With HISS, we obtain for the (100) surface of MgGa2Al2 (space group I4/mmm) (10.3 Å film) a work function Φ of 4.39 eV.
Calculations on Cd substituting for Al (Cd(Al)) in Ba₂CaPt₇Al₂ (space group C2/m) (on 1 of 6 sublattice sites) with PET-MAD-S 1.6 (machine-learned potential) yield a substitutional energy of 2.25 eV.